DFT results

1. CrB3 (R-3m), on the lattice of WB3: TM (remark: doubtful: the average over energy may be far from the value at the Fermi level itself, and can even change the other way) density of states within about 0.2 eV of the Fermi energy 0.458 states/eV per atom
2. Pt2CuLi intermetallic (Fm-3m, No. 225): HSEsol density of states within about 0.2 eV of the Fermi energy 0.375 states/eV per atom, mean magnitude of the group velocity on the Fermi surface 6.622 10⁵ m/s, G_H 42.00 GPa, polycrystalline Young's modulus (Hill) 116.6 GPa, elastic stiffness coefficient c11 185.6 GPa, elastic stiffness coefficient c12 168.4 GPa
3. AgTi (Cmme), on the lattice of MgTi: HSE06 density of states within about 0.2 eV of the Fermi energy 0.591 states/eV per atom, mean magnitude of the group velocity on the Fermi surface 3.262 10⁵ m/s
4. CaZn3Ge (calcium zinc germanide) (I4mm, No. 107): mBEEF density of states within about 0.2 eV of the Fermi energy 0.268 states/eV per atom
5. TaNbWMo (I4/mmm), -1% biaxial strain in the (001) plane: HSE06 density of states within about 0.2 eV of the Fermi energy 0.565 states/eV per atom, strain energy per atom 4.082 meV atom⁻¹, mean biaxial stress (tension positive) -4.395 GPa
6. ordered Y2As0.5Sb0.5Bi (P2/m, No. 10): rev-vdW-DF2 density of states within about 0.2 eV of the Fermi energy 0.150 states/eV per atom
7. YZrIr2Al (I-4m2), -1.2% uniaxial strain along [001]: r²SCAN+SOC density of states within about 0.2 eV of the Fermi energy 0.682 states/eV per atom, strain energy per atom 1.230 meV atom⁻¹, uniaxial stress (tension positive) -1.632 GPa
8. Al2Ge (P63/mmc): r2SCAN density of states within about 0.2 eV of the Fermi energy 0.177 states/eV per atom